First-principles data

| Formula | Space group | Case | Functional | Remark | Result |
|---|---|---|---|---|---|
| Ru(0001) surface with a 1/4 ML p(2×2) oxygen adlayer in hcp hollow sites | - | surface Ru atom (bonded to 9 Ru, and to O of the adsorbate; 1.2 Å below the adsorbate-free surface's top heavy atom) beside intact adsorbed MeCHO, coverage = 0.99/nm2 | r²SCAN+rVV10 | - | smallest bonded Ru–Ru distance 2.58 Å; largest bonded Ru–Ru distance 2.72 Å; interatomic distance of the Ru-O bond (substrate to adsorbate) 2.13 Å |
| wurtzite Al0.67Sc0.33N containing 16.7 at.% gallium relative to total cations | - | (0001) monodomain film, in-plane biaxial strain +3%, a single quasi-random Al24Sc16Ga8N48 configuration | DFT (PBEsol) | not checked against measurements | e33 3.69 C/m²; e31 -0.68 C/m²; e15 -0.10 C/m²; clamped-film piezoelectric coefficient e31,f -4.05 C/m² |
| an α-In2Se3-type monolayer of Ga2S3 | - | at +4% biaxial strain, uniform polarization reversal at fixed lattice, starting with the fourfold metal below and sixfold above, s is the path length over all atoms | r²SCAN+rVV10 | not checked against measurements | height of the middle anion above the metals' mean at s = 2.22 Å 0.00 Å |
| a-InGaZnO (In:Ga:Zn = 10:1:1) | - | In atom (neighbours O at 2.15, 2.16, 2.17 and 2.17 Å; nearest metal In at 3.24 Å; 1.95 Å from the defect) with the most spin in its sphere at an O vacancy (charge +1; the missing O was bonded to 3 In; nearest metals In at 2.0 Å, In at 2.2 Å, In at 2.3 Å, In at 3.1 Å and In at 3.6 Å) | HSE06 on r²SCAN geometries | not checked against measurements; a learned potential made the glass; it may ionize in a larger cell; this method's Ga and In couplings were 30 to 70% too small in two measured radicals; the isotropic part lacks core polarization; this form is never the stable one in HSE06 | isotropic hyperfine constant A_iso of ¹¹⁵In 2657 MHz; ¹¹⁵In A-tensor principal value (smallest by absolute value) 2581 MHz; ¹¹⁵In HFCC (intermediate-magnitude principal component) 2588 MHz; principal ¹¹⁵In hyperfine coupling constant of greatest magnitude 2802 MHz |
| amorphous InGaZnO4 of low density (5.53 g/cm³) | - | In atom (bonded to 4 O; to 5 O without the defect; 2.51 Å from the defect) at an O vacancy holding one H (charge +1; as H on metal; the missing O was bonded to 3 In and 1 Ga; nearest metals Ga at 1.9 Å, In at 2.5 Å, In at 2.5 Å, In at 2.6 Å and Ga at 3.3 Å) | r2SCAN meta-GGA | not checked against measurements; a learned potential made the glass; without the cell's charged background, about 0.2 eV higher per unit of positive charge; with the core hole its sign may differ | initial-state In 1s core-level binding energy shift relative to the In average in the defect-free film 0.17 eV; In 1s binding energy shift without final-state effects, relative to the same atom in the absence of the defect 0.31 eV |
| monoclinic ZrO2 | P21/c | Os on Zr's site, in its lowest form at each charge | HSE06 hybrid DFT | not checked against measurements | relaxation volume of the defect with charge +1, electron chemical potential at the VBM -1.6 Å³; defect relaxation volume in charge state +1 at EF = E_CBM -2.2 Å³ |
| wurtzite Al0.83Sc0.17N with Y on 8.33% of the cation sites | - | stress-free, one quasi-random Al36Sc8Y4N48 cell | HSE06 hybrid DFT | the same calculation in r2SCAN+rVV10 missed its lab check | thickness-extensional coupling factor squared, k_t² 15.4 % |
| amorphous Ga2O3 | - | O atom (bonded to 4 Ga at 1.90 to 2.10 Å), defect-free, quenched sample 1 | HSE06 on r²SCAN geometries | such values missed their lab check; a learned potential made the glass | ¹⁷O quadrupole coupling constant (C_Q) -4.47 MHz |
| Pt2Si | I4/mmm, #139 | - | r²SCAN + SOC + Boltzmann transport | the same calculation in r2SCAN missed its lab check | a-axis phonon-limited resistivity at 373 K 7.17 μΩ cm; ρc(373 K), phonon-limited 5.85 μΩ cm; directionally averaged electron-phonon resistivity at 373 K 6.67 μΩ cm |
| adsorbate-free rutile-type TiO2(110) | - | reaction Ti* + SiCl4(g) → [1 Si in Ti's place]* + TiCl4(g) at a top Ti atom (originally bonded to 5 O), in-plane supercell area: 1.15 nm2 | r²SCAN+rVV10 | not checked against measurements; sensitive to the slab's thickness | energy change of the conversion reaction -0.17 eV |
| Zn + Ga system (two neutral atoms in free space) | - | screened-to-unscreened ratio of the internuclear potential, for the lowest state found | scalar-relativistic r²SCAN | not checked against measurements | V(r)/[Z₁Z₂e²/(4πε₀r)] at a separation of 0.6 Å 0.0362; V(r)/[Z₁Z₂e²/(4πε₀r)] at a separation of 0.7 Å 0.0245; V(r)/[Z₁Z₂e²/(4πε₀r)] at a separation of 0.8 Å 0.0168; V(r)/[Z₁Z₂e²/(4πε₀r)] at a separation of 0.9 Å 0.0114; V(r)/[Z₁Z₂e²/(4πε₀r)] at a separation of 1 Å 0.00755; V(r)/[Z₁Z₂e²/(4πε₀r)] at a separation of 1.1 Å 0.00506 |
| clean (110) facet of W | - | bis(cyclopentadienyl)dimethylhafnium adsorbed on a full inhibitor layer of butanethiol (bound by BuSH → C4H9* + S* + ½ H2; 2.7 per nm²), 1.48 nm² periodic slab model | transition-state theory on rev-vdW-DF2//r²SCAN+rVV10 | not checked against measurements; with estimated vibrations | Arrhenius activation energy of molecular desorption at 250 °C 0.57 eV; log10(k_des/s⁻¹) for molecular desorption at 150 °C 10.9; log10(k_des/s⁻¹) for molecular desorption at 250 °C 12.3 |
| Al2SiO5 glass | - | reaction Si-O + H2O → Si-OH + H-O of one molecule with one Si-O bond, scission of a representative 1.61 Å bond, with 4 O around the attacked silicon and 2 Si subtending 144° at the leaving oxygen | r²SCAN+rVV10 | this method missed its lab check on reaction energies; a learned potential made the glass; the search is unsure in glasses with a metal | overall reaction energy from the free gas molecule and guest-free glass to the product (negative if downhill) 0.27 eV |
| cyclopentadiene adsorbed on Al/Ni-terminated NiAl(110) | - | - | r²SCAN+rVV10//rev-vdW-DF2 | the same calculation in rev-vdW-DF2 missed its lab check on binding energies | free energy of adsorption with harmonic vibrational contributions at 200 °C and 10 Pa 0.41 eV; free energy of adsorption with harmonic vibrational contributions at 300 °C and 10 Pa 0.68 eV; free energy of adsorption with harmonic vibrational contributions at 400 °C and 10 Pa 0.95 eV |
| amorphous Si3N4 with 4.3 NH2 and 4.3 NH per nm² | - | reaction N-H* + Mo(NMe2)4 → N-Mo(NMe2)3* + HNMe2 (Mo(NMe2)4 = tetrakis(dimethylamido)molybdenum) at a full inhibitor layer of acetylacetone (enol) (bound by Hacac + NH2* → C5H7O2* + NH3; 3.4 per nm²), less one molecule per cell,, 1.16 nm² cell, gas at 10 Pa | transition-state theory on optB88-vdW//r²SCAN+rVV10 | not checked against measurements; its edge-sharing tetrahedra may be unusually reactive; one patch of a glass that a learned potential made; the slab has a lower form; with estimated vibrations | Arrhenius activation energy referenced to the adsorbed state at 250 °C 3.70 eV; log10(k/s⁻¹) from the adsorbed state at 250 °C -22.5; log10 of the probability of reaction per gas-surface collision at 250 °C -30.5 |
| polar Pca2₁ HfO2 containing Ca on 3.12% of cation sites together with compensating O-site vacancies on 1.56% of O sites | - | coherently strained (111) film, -1% biaxial, disorder represented by one Hf31CaO63 quasirandom cell, single ferroelectric domain, 1-axis long, 3-axis parallel to the fluorite-referenced polarization | r2SCAN meta-GGA | not checked against measurements | elastic stiffness coefficient c44 (Voigt notation) 94 GPa; elastic stiffness coefficient c55 (Voigt notation) 90 GPa; elastic stiffness coefficient c66 (Voigt notation) 129 GPa |